## KZn2InSe4 [I222]
HSE results
formation enthalpy: -0.79 eV per atom

## Mg2YFe2 [I4/mmm]
r²SCAN results
formation enthalpy: 0.22 eV per atom

## Zr4GaN2S [P-6m2]
DFT-LDA results
formation enthalpy: -1.87 eV per atom

## NaSr2LaSe4 [P2/m]
DFT-LDA results
formation enthalpy: -1.90 eV per atom

## YScIn2N4 [P4mm]
vdW-DF3-opt1 results
formation enthalpy: -0.98 eV per atom

## CaYB4 [P6/mmm]
optB88-vdW results
formation enthalpy: -0.44 eV per atom

## Cu3In [P6_3/mmc]
HSE results
remark: doubtful: it includes the strain energy of another functional's geometry
formation enthalpy: -0.04 eV per atom

## CsCu3S2 [C2/m]
r²SCAN results
formation enthalpy: -0.59 eV per atom

## CaAu2Ga3 [P6/mmm]
BLYP results
formation enthalpy: -0.38 eV per atom

## MoRuRhSi [I4/mmm]
r²SCAN results
formation enthalpy: -0.47 eV per atom

## ordered In0.75Ga0.25Bi [I-42m]
PET-OMat-S (machine-learned potential) results
formation enthalpy: 0.04 eV per atom

## Ge3As4 [Fd-3m]
r²SCAN results
formation enthalpy: 0.26 eV per atom

## ordered Ge0.5Si2.5C [Amm2]
RPA@r2SCAN results
formation enthalpy: 0.29 eV per atom

## MgCuF4 [P2_1/c]
MS2 results
remark: doubtful: it includes the strain energy of another functional's geometry
formation enthalpy: -2.59 eV per atom

## TaNb2Pd6Al3 [Cmmm]
WC results
remark: doubtful: it includes the strain energy of another functional's geometry
formation enthalpy: -0.62 eV per atom

## SrAlN [P4/nmm]
GGA-PBEsol results
formation enthalpy: -0.71 eV per atom